r²SCAN+SOC predicts that I at the Se position in FrAu3Se2 (space group P-3m1, no. 164) (1 in 12) (remark: doubtful: it includes the strain energy of another functional's geometry) has an energy of substitution of 1.2 eV.
r²SCAN+rVV10 predicts that Zn substituting for Pb in rock-salt PbSe (space group Fm-3m) (1 in 16) has an energy of substitution of 0.6 eV.
r²SCAN+D3(BJ)-ATM predicts that In at the Si position in Hf2TiSiO8 (space group I-4m2, no. 119) (1 in 4) has an energy of substitution of 8.0 eV.
BLYP predicts that a substitutional Au atom in hcp Ru (1 in 36) (remark: doubtful: it includes the strain energy of another functional's geometry) has an energy of substitution of 1.4 eV.
HSE06 predicts that Mn at the Cu position in TiCu3 (space group P6_3/mmc, no. 194) (1 in 18) (remark: doubtful: this method may have relaxed the cell to another structure than the given one) has an energy of substitution of 0.8 eV.
mBEEF gives Si at the Ge position in K3H2GeNO3 (space group P-1, no. 2) (1 in 4) (remark: doubtful: it includes the strain energy of another functional's geometry) an energy of substitution of -3.3 eV.
SevenNet-0 (machine-learned potential) predicts that Ba at the La position in LaScGa2 (space group P4/mmm, no. 123) (1 in 8) has an energy of substitution of 0.9 eV.
LDA gives Ga at the Al position in Ag9Al2Sn (space group P4/mmm, no. 123) (1 in 4) (remark: doubtful: it includes the strain energy of another functional's geometry) an energy of substitution of 0.3 eV.